Computed values

The C_Ge–S_Ge pair in germanium (Ge) was studied in r²SCAN, where its (+/0) charge transition level above the VBM equals 0.10 eV. Ir₃Si(110) surface (I4/mcm) (outermost layer a half-occupied layer of Ir, subsurface Ir) was studied in r²SCAN, where its vacuum work function equals 4.88 eV. V_Sr in ordered Sr₀.₅Ca₀.₅F₂ (R3̄m) was studied in r2SCAN with HSE06 band edges (remark: further charges may be stable), where its zero-phonon transition energy for electron capture by the q = -1 defect equals 7.19 eV, its lattice relaxation energy for electron capture by the -1 charge state equals 3.61 eV, its mean energy of the phonons coupled to electron capture by a center of charge -1 equals 46 meV, its lower bound on the HR factor for electron capture at charge -1 equals 79.0, its configuration-coordinate crossing-point barrier for electron capture by the -1 charge state equals 0.89 eV and its free-to-bound emission peak (radiative electron capture, initial q = -1) equals 3.58 eV. Interstitial O in SnB4O7 (Pmn21) was studied in r2SCAN with HSE06 band edges (remark: further charges may be stable), where its unpaired-electron count n_unp at a net charge of +1 equals 1, its unpaired-electron count n_unp at a net charge of 0 equals 0.00 and its unpaired-electron count n_unp at a net charge of -2 equals 0.00. Within r2SCAN with HSE06 band edges, Al on Sn's site in TiSnO4 (I41md) is found to have an acceptor ionization energy (0/-) of 0.67 eV and a (0/-) charge transition level below the CBM of 2.77 eV. Within r2SCAN with HSE06 band edges, a Ho substitutional on Sn in SnGeO4 (I41md, No. 109) (remark: further charges may be stable) is found to have a zero-phonon transition energy for electron capture by the q = 0 defect of 2.22 eV, a lattice relaxation energy for electron capture by the 0 charge state of 1.09 eV, a mean energy of the phonons coupled to electron capture by a center of charge 0 of 55 meV, a lower bound on the HR factor for electron capture at charge 0 of 19.8, a configuration-coordinate crossing-point barrier for electron capture by the 0 charge state of 0.29 eV and a free-to-bound emission peak (radiative electron capture, initial q = 0) of 1.13 eV. Ag_Cd in Ag₂CdO₄ (I4₁/a) (in equilibrium with the phases into which the crystal would decompose) was studied in r2SCAN with HSE06 band edges, where its formation energy (EF = Eg/2) equals 0.84 eV. The (001) surface of SmMg2H7 (P41212) (ending in H over half a plane of H, Mg and SmH3, from the bulk band edges) was studied in HSE (remark: 4f levels left out), where its electron affinity equals 3.07 eV.